[harmonic transition-state theory on rev-vdW-DF2] Si2Cl6* → 2 SiCl3* over Co–Si-terminated CoSi(100) bearing 2.6 CH2CHCH2 per nm², A = 1.17 nm² (remark: this method missed its lab check on clean surfaces' barriers; it may split as it lands; may be too fast, as any rise to the separated fragments isn't counted): log10(kf/s⁻¹) at 200 °C = -2.1, log10(kf/s⁻¹) at 300 °C = 0.6, log10(kf/s⁻¹) at 400 °C = 2.4